{"compound": "SrLa15Ni8O24F16", "space_group": "#1", "method": "r2SCAN+U", "G [GPa]": 48, "Young modulus [GPa]": 125}
{"compound": "NiRu4Cu3H2", "space_group": "#156", "method": "DFT (r2SCAN)", "G [GPa]": 89, "Young modulus [GPa]": 235}
{"compound": "Ti6Ni17Ge4Si3", "space_group": "#107", "method": "DFT (r2SCAN)", "G [GPa]": 91, "Young modulus [GPa]": 238}
{"compound": "Y3Ni2CuSi5Se", "space_group": "#59", "method": "DFT (r2SCAN)", "G [GPa]": 59, "Young modulus [GPa]": 149}
{"compound": "HfNi4Zn", "space_group": "F-43m", "method": "DFT (r2SCAN)", "G [GPa]": 82, "Young modulus [GPa]": 215}
{"compound": "MgHgGeSiAsP3", "space_group": "#1", "method": "r2SCAN+rVV10", "G [GPa]": 37, "Young modulus [GPa]": 95}
{"compound": "RuZn3", "space_group": "#139", "method": "DFT (r2SCAN)", "G [GPa]": 72, "Young modulus [GPa]": 187}
{"compound": "Zn3Si5N8", "space_group": "#1", "method": "DFT (r2SCAN)", "G [GPa]": 84, "Young modulus [GPa]": 217}
{"compound": "Gd16Si8O37", "space_group": "#1", "method": "DFT (r2SCAN)", "G [GPa]": 56, "Young modulus [GPa]": 144}
{"compound": "Cu12AsSe3S2", "space_group": "#2", "method": "DFT (PBEsol)", "G [GPa]": 15, "Young modulus [GPa]": 42}
{"compound": "Ag8CdAl6TcF32", "space_group": "P-1", "method": "DFT (r2SCAN)", "G [GPa]": 18, "Young modulus [GPa]": 48}
{"compound": "LaThB4C2", "space_group": "#166", "method": "DFT (PBEsol)", "G [GPa]": 119, "Young modulus [GPa]": 289}
{"compound": "Li3Rh4AgCd4Sn4", "space_group": "#215", "method": "r2SCAN+rVV10", "G [GPa]": 36, "Young modulus [GPa]": 98}
{"compound": "HfS2", "space_group": "#164", "method": "DFT (r2SCAN)", "G [GPa]": 21, "Young modulus [GPa]": 49}
{"compound": "Ta3WNS", "space_group": "#99", "method": "r2SCAN+rVV10", "G [GPa]": 103, "Young modulus [GPa]": 267}
{"compound": "Y3BiS6", "space_group": "Ia-3", "method": "DFT (r2SCAN)", "G [GPa]": 26, "Young modulus [GPa]": 68}
{"compound": "cubic SrF2", "space_group": "Fm-3m", "experiment": "shear modulus = 34.6 GPa (fluorite, single crystal), Young's modulus = 85 GPa (single crystal)", "method": "DFT (r2SCAN)", "G [GPa]": 36, "Young modulus [GPa]": 92}
{"compound": "Ca4Ni3Sc(P2O7)4", "space_group": "#1", "method": "r2SCAN+U", "G [GPa]": 40, "Young modulus [GPa]": 103}
{"compound": "LaBe12Si", "space_group": "C2/m", "method": "DFT (r2SCAN)", "G [GPa]": 115, "Young modulus [GPa]": 256}
{"compound": "CsSc5Hf2Te12", "space_group": "P-3", "method": "r2SCAN+rVV10", "G [GPa]": 14, "Young modulus [GPa]": 35}
{"compound": "CsYIr4Ge2Si2", "space_group": "#123", "method": "DFT (r2SCAN)", "G [GPa]": 52, "Young modulus [GPa]": 126}
{"compound": "TaWMoRe", "space_group": "#216", "method": "DFT (r2SCAN)", "G [GPa]": 138, "Young modulus [GPa]": 357}
{"compound": "Tl2MgRh3O8", "space_group": "P63/mmc", "method": "DFT (r2SCAN)", "G [GPa]": 35, "Young modulus [GPa]": 90}
{"compound": "BeCoAlO4", "space_group": "#62", "method": "DFT (r2SCAN)", "G [GPa]": 163, "Young modulus [GPa]": 399}